Simulation summary

DD-PBE0 on HSE06 geometries gives a defect pair of substitutional N on the O site and substitutional Ti on the Hf site (N(O)–Ti(Hf)) in monoclinic HfO₂ [P2₁/c] (charge +2, spin 1/2, on the O site with 3 Hf at a mean 2.08 Å, about C1 symmetry, nucleus: Hf with 6 O at 2.04 to 2.23 Å and 1 N at 2.34 Å, 2.34 Å from the atom with the most spin) a spin-up minus spin-down electron count in the atom's Voronoi cell of -0.004 electrons.
DFT (r2SCAN) predicts that S on O's site next to Zr on Si's site in alpha-quartz SiO2 [P3221] (in its lowest form at each charge) (remark: not checked against measurements) has a (0/+) donor level above the valence band of 1.44 eV, a pressure coefficient of the (+1/0) transition level relative to the valence band maximum of 90 meV/GPa and a pressure dependence of the (+1/0) level depth below EC, d(EC − ET)/dP of 3 meV/GPa.